Within MACE-MPA-0 (machine-learned potential), Sn4Ge9Si3 (Cm) ((100) biaxial strain, ε = -3%) is found to have an atomic volume of 24.5 Å^3/atom.
Within DFT-LDA, CoFePt2Ni4 (Pmmm) ((001) biaxial strain, ε = -1.6%) is found to have a longest Co–neighbour distance in the first coordination sphere of 2.531 angstrom and an ε_⊥ (normal to the (001) plane) of 1.942 %.
Within PET-OMat-S (machine-learned potential), PdAuZn2Ge2 (R3m) is found to have a formation energy per atom of -0.19 eV per atom.
Within DFT (PBEsol), Ga2AlP3 (Cmc21) ((100) biaxial strain, ε = +2.4%) is found to have a computed bandgap energy of 1.22 eV.
AlBNP (P3m1) (with the lattice vectors of GaBNP) was studied in r2SCAN meta-GGA, where its near-Fermi-level density of states (DOS, window half-width ≈ 0.2 eV) equals 0.132 states/eV per atom.
Hg3ZnS2Se2 (Cm) was studied in DFT-LDA, where its computed bandgap energy equals 0.00 eV.
YAl2BO6 (R32) (with the lattice vectors of LaAl2BO6) was studied in DFT (PBEsol), where its mean NN distance equals 1.701 angstrom and its average distance from the Y site to its 3 nearest neighbors equals 2.075 angstrom.
Within DFT (PBEsol), Al4PAs3 (Amm2) is found to have a m_h* (harmonic average over directions) of 0.256 m0, a Hill shear modulus of 40.97 GPa and an E_Hill of 104.2 GPa.